DFT results

At the DFT-LDA level, a neutral silicon vacancy (next to 1 Nb, 5 Si and 4 Ti) in NbTiHfSi6 (space group Cm) (36-atom supercell) shows a density of states N(E) averaged over approximately EF ± 0.4 eV of 0.606 states/eV per atom.
At the r2SCAN meta-GGA level, the (100) surface of Ti2RhSi2 (space group C2/m) (8.6 Å film) shows a surface energy σ of 2.19 J/m2.
At the HISS level, the (100) facet of Ni3Sb (space group I4/mmm) (3.7-Å-thick slab) (remark: doubtful: it includes the strain energy of another functional's geometry) shows a surface energy σ of 1.86 J/m2.
At the PET-OMat-S (machine-learned potential) level, ordered Hf0.25Zr1.75S (space group Cm) shows a bulk modulus K of 114 GPa.
According to HSE06 hybrid DFT, neutral argon in an interstitial position in Zn2Hg2OF6 (space group Fd-3m) (44-atom supercell) has a calculated largest eigenvalue gap in the neighborhood of the Fermi level of 2.420 eV and a calculated ε(lowest unoccupied) − ε(highest occupied) of 2.420 eV.
At the DFT (PBEsol) level, a film, in (101) orientation, of Al3Fe2Mn (approx. thickness: 8 Å, orientation: {310} (parent cubic basis), substitution: Ga for outermost Al) shows a density of states N(E) averaged over approximately EF ± 0.2 eV of 1.088 states/eV per atom and a highest spin moment of any atom of 2.781 μB.
At the DFT (PBEsol) level, Cu2Ba2S3O (space group Fmmm) shows a shear sound speed (polycrystalline) of 2.308 km/s and a Debye temperature derived from elastic moduli of 277.3 K.
At the vdW-DF3-opt2 level, the (11-20) surface of HfCu2 (space group P6/mmm) (6.3 Å film) (remark: doubtful: it includes the strain energy of another functional's geometry) shows a surface energy σ of 2.22 J/m2.
At the HISS+SOC level, the (100) surface of PdCu3 (space group I4/mmm) (9.2 Å film) (remark: doubtful: the k-mesh, or the interpolation on it, may be too coarse) shows a work function of 4.57 eV.
According to HSE06 hybrid DFT, In3Cu2Au3Pd (space group P-62m) has a density of states N(E) averaged over approximately EF ± 0.4 eV of 0.264 states/eV per atom.
At the MEAM (force field) level, Pd5Ni7 (space group C2/m) shows a lowest zone-centre optic mode frequency (negative when imaginary) of 76.06 cm-1.
At the PBEsol+SOC level, ruthenium on the strontium site in strontium orthostannate (space group P4_2/ncm) (1 out of 8) shows a net μ_spin per cell of 4.001 μB, a highest spin moment of any atom of 2.972 μB and a maximum magnitude of the site-projected orbital moment of 0.095 μB.